First-principles data

HfAl in amorphous form, rapidly cooled from the liquid state by PBEsol (remark: a learned potential made the glass) => density of states at the Fermi level 0.70 states/(eV atom), energy above the Cmcm crystal 0.193 eV/atom
a-InGaZnO₄ model prepared by cooling at 270 K/ps, O atom (bonded to 2 Ga and 1 Zn; 3.56 Å from the defect) at an O vacancy (charge +2; the missing O was bonded to 1 Ga and 2 Zn; nearest metals Ga at 2.0 Å, Ga at 3.0 Å, Zn at 3.0 Å, Zn at 3.0 Å and Ga at 3.1 Å) by r2SCAN (remark: such values missed their lab check; a learned potential made the glass; includes a lasting rearrangement of the glass) => quadrupole coupling C_Q of ¹⁷O 3.68 MHz, field-gradient asymmetry η 0.76
bare NiAl(110), surface Al atom (bonded to 2 Ni and Al, and to 2 F and Cl of the adsorbate; 1.5 Å above the adsorbate-free surface's top heavy atom) beside reacted ClF3 (split into Cl (on Al and Ni) and 3 × F (on Al)), coverage 1.08 per nm² by r²SCAN on r²SCAN+rVV10 geometries (remark: other products may be lower) => Bader charge of Al (ground state) 2.14 e, Bader charge of Al (with the core hole, counting its charge) 1.75 e
SiH₂Cl₂ on the (111) surface of molybdenum by rev-vdW-DF2 (remark: some starts fell apart, so it may be short-lived) => zero-point energy change on adsorption -0.06 eV, net Bader charge on the adsorbate -0.85 e, work function change on adsorption (one adsorbate per 1.2 nm²) 0.48 eV, highest harmonic wavenumber of the adsorbate 1384 cm-1
2L WS₂ (R-type, AbA BcB → AbA CaC sliding), under +1% biaxial strain, stacking listed bottom to top, anions in uppercase by r²SCAN+rVV10 (remark: not checked against measurements) => peak interlayer shear stress 441 MPa, 2D elastic constant C11 of one layer 148.1 N/m, 2D elastic constant C12 of one layer 33.2 N/m
gas-phase reaction Mo(C6H6)(CO)3 → Mo(CO)3 + C6H6 by a collision-limit estimate on ωB97M(2)//PBE0-D3(BJ) (remark: not checked against measurements) => log10 of an upper bound on the high-pressure rate constant in s⁻¹ (200 °C) -13.6, log10 of an upper bound on the high-pressure rate constant in s⁻¹ (300 °C) -8.0, log10 of an upper bound on the high-pressure rate constant in s⁻¹ (400 °C) -4.0
Zn_Co in CoSi(100) (Co/Si-terminated, site depth 0.9 Å), Zn does not stay on-site when relaxed by RPBE on rescaled rev-vdW-DF2 geometries (remark: the same calculation in rev-vdW-DF2 missed its lab check on pure metals) => segregation energy (from the like site 4.3 Å deep, negative if this site is favored) -1.11 eV
gaseous IrF3(OH), name: trifluoro(hydroxo)iridium by ωB97M-V//ωB97X-D3(BJ) (remark: not checked against measurements; a ground state's spin is unsure) => adiabatic ionization energy 11.27 eV
gaseous AlClBr2, name: dibromochloroaluminium by ωB97M-V//ωB97X-D3(BJ) => change in the cation's energy on relaxing from the neutral's geometry -0.56 eV, change in the anion's energy on relaxing from the neutral's geometry -1.18 eV
monoclinic hafnium(IV) oxide [P2₁/c], Si-on-Hf substitution, charge -1, spin 1/2, about C1 symmetry, nucleus: O with 1 Si at 1.67 Å and 2 Hf at 2.11 to 2.19 Å, 1.67 Å from the atom with the most spin by r²SCAN on HSE06 geometries (remark: in a test radical the isotropic part was over 25% off the all-electron value) => isotropic ¹⁷O hyperfine coupling a -64.8 MHz, axial ¹⁷O hyperfine coupling b (A∥ = a + 2b) -8.46 MHz
PSG with a 1:8 P:Si atomic ratio (modeled as Si₃₂P₄O₇₄), one Xe atom, at one supercell's bottleneck, ringed by 8 Si and 8 O atoms and centred 1.81 Å from the nearest atom of the empty host, with a closest Xe–O contact of 2.74 Å by r²SCAN+rVV10 (remark: the glass is a bond-switching model) => length of the hop over the barrier 5.0 Å, largest net move of an atom of the glass in the hop over the barrier 0.8 Å, barrier of that single hop from its shallower side (at coarser settings) 1.75 eV, barrier of that single hop from its deeper side (at coarser settings) 1.89 eV
amorphous Si₃N₄ with 4.3×10¹⁴ cm⁻² NH₂ and 4.3×10¹⁴ cm⁻² NH, reaction N-H* + HfCp2Cl2 → N-Hf(C5H5)Cl2* + CpH (HfCp2Cl2 = dichlorobis(cyclopentadienyl)hafnium), lateral cell area: 1.16 nm² by HSE06-D3(BJ)//r²SCAN+rVV10 (remark: not checked against measurements; its edge-sharing tetrahedra may be unusually reactive; one patch of a glass that a learned potential made; the slab has a lower form) => reaction energy (from the separated reactants to the adsorbed products) -0.05 eV, reaction energy (from the separated reactants to the separated products) 0.43 eV, reaction energy (from the separated reactants to the separated products, with the surface annealed) -0.13 eV, desorption energy of the gaseous product 0.48 eV
aqueous-phase reaction of OH⁻ with Si(OH)₃-SiH₃ (Si cluster model) that breaks the Si-Si bond, no further explicit waters, etchant at 1 mol/L, associative path by ωB97M-V/SMD//B3LYP-D4 (remark: this method missed its lab check; with so few waters the separated reactants lie too high, so the etchant seems too reactive) => gas-phase electronic part of the Gibbs energy barrier at 25 °C 21.6 kJ/mol, continuum solvation part of the Gibbs energy barrier at 25 °C 26.1 kJ/mol, zero-point part of the Gibbs energy barrier at 25 °C -0.1 kJ/mol, thermal enthalpy part of the Gibbs energy barrier at 25 °C -3.6 kJ/mol, entropic (-TΔS) part of the Gibbs energy barrier at 25 °C 8.7 kJ/mol
Br in place of one Ru atom in the top plane of the stepped Ru(10-15) surface, Br relaxes off the site by rev-vdW-DF2 (remark: this method missed its lab check on pure metals) => substitution energy (Br taken from gaseous HBr minus ½ H2, Ru returned to solid Ru) -1.61 eV, segregation energy (from the like site 3.9 Å deep, negative if this site is favored) -5.68 eV
T2-molybdenum borosilicide, r2SCAN-optimized geometry by PBEsol => ballistic conductance per area (across the (001) plane) 0.779 ×10¹⁵ S/m², ballistic conductance per area (across the (100) plane) 0.692 ×10¹⁵ S/m², ballistic conductance per area (across the (110) plane) 0.689 ×10¹⁵ S/m², ballistic conductance per area (across the (101) plane) 0.742 ×10¹⁵ S/m², ballistic conductance per area (across the (111) plane) 0.723 ×10¹⁵ S/m²
SiBr₃N(CH₃)₂/TiSi(210) (Si termination, lattice parameters b < c < a) by optB88-vdW//rev-vdW-DF2 (remark: the same calculation in rev-vdW-DF2 missed its lab check) => adsorption energy (negative if bound) -1.15 eV, formation energy (against CH4(g), NH3(g), SiH4(g), HBr(g) and H2(g)) -2.23 eV
V_Ga near the interface of pseudomorphic Al₀.₅Ga₀.₅N on GaN(0001), 6.0 Å from interface 2 into the Al₀.₅Ga₀.₅N facing the N-polar (0001̄) face of GaN, bonded to 4 N by r2SCAN (remark: one site in one model; the same calculation in HSE06 missed its lab check) => effective correlation energy U (charge -1) 0.42 eV
the fcc Cu(111) / bcc Mo(110) junction, listed from the bottom up, matched at 11:9 surface cells, strained by up to 1%, each crystal's close-packed rows turned from the last one's by 5° by LAK + Landauer transport (remark: the same calculation in r2SCAN missed its lab check; an idealized interface) => specific resistance 1.48 fΩ m², mean electron reflection probability (incident from the lower Cu) 62.1 %, mean electron reflection probability (incident from the upper Mo) 62.9 %, Landauer conductance per area 0.4210 ×10¹⁵ S/m²
amorphous In-Zn mixed oxide with a molar In-to-Zn ratio of 2:1, O atom (bonded to 2 In and 1 Zn; 2.77 Å from the defect) at an O vacancy holding one H (charge -1; as H on metal; the missing O was bonded to 3 In and 1 Zn; nearest metals In at 1.8 Å, In at 2.0 Å, Zn at 2.1 Å, In at 3.2 Å and In at 3.4 Å) by r2SCAN (remark: such values missed their lab check; a learned potential made the glass; it may ionize in a larger cell; metals trap two of the electrons, and in HSE06 such forms are almost never as stable as charge +1; includes a lasting rearrangement of the glass) => quadrupole coupling C_Q of ¹⁷O 4.95 MHz, field-gradient asymmetry η 0.45
B3 aluminum monophosphide, Ti-on-Al substitution, +1 charge state, excluding phonon scattering by free carriers by PBEsol (partly with r²SCAN force constants) + T-matrix and Boltzmann transport (remark: the same calculation in r2SCAN missed its lab check on dopants that give free carriers; the defect's scattering is probably a little low) => threshold defect concentration (lowering the lattice thermal conductivity at 300 K by 10%) 1e+19 cm⁻³, threshold defect concentration (lowering the lattice thermal conductivity at 300 K by 50%) 1.6e+20 cm⁻³
4H-SiC [P63mc], N on C's site next to interstitial O, 4H polytype, charge 0, spin 1/2, on the quasi-cubic site of C, about Cs symmetry, nucleus: Si with 1 N at 1.81 Å and 3 C at 1.87 Å, 2.73 Å from the atom with the most spin by HSE06 (remark: this charge is never the stable one) => net spin on the atom (in its Voronoi cell) 0.061 electrons, net s spin on the atom (in its PAW sphere) 0.001 electrons, net p spin on the atom (in its PAW sphere) 0.007 electrons, net d spin on the atom (in its PAW sphere) 0.011 electrons
germanium-doped R3m InGaZnO₄ with a dopant concentration of 1.4×10²¹ cm⁻³ (11.1% of the gallium sites), crystal with separate Ga and Zn layers, neutral dopants in a periodic supercell, undoped r2SCAN lattice parameters, without SOC by TASK on r²SCAN geometries (remark: not checked against measurements) => shift of the valence band edge on doping (aligned at the host's cores) -0.066 eV, spectral weight kept by the valence band edge 98 %, share of the valence band edge on Ge 0.1 %, shift of the conduction band edge on doping (aligned at the host's cores) -0.192 eV, spectral weight kept by the conduction band edge 98 %, share of the conduction band edge on Ge 4.2 %
amorphous In-Ga mixed oxide with a molar In-to-Ga ratio of 3:1, O atom (neighbours Ga at 1.90 Å (which has 3 O), Ga at 2.14 Å (4 O), In at 2.19 Å (6 O), In at 2.37 Å (6 O); 2.61 Å from the defect) at an O vacancy (charge 0; the missing O was bonded to 1 In and 2 Ga; nearest metals Ga at 1.6 Å, Ga at 1.9 Å, In at 2.0 Å, Ga at 3.2 Å and In at 3.2 Å) by LAK with a full core hole on r²SCAN geometries (remark: such values missed their lab check; a learned potential made the glass) => shift of the onset of the O K-edge absorption (relative to the same atom without the defect) -0.66 eV, shift of the centroid of the O K-edge absorption (relative to the same atom without the defect) 0.02 eV
the gas-phase ion-pair formation e⁻ + ReO → Re⁺ + O⁻ + e⁻ by r²SCAN-D4//ωB97X-D3(BJ) (remark: not checked against measurements; a ground state's spin is unsure; lacks the spin-orbit correction) => thermochemical threshold energy at 0 K 11.34 eV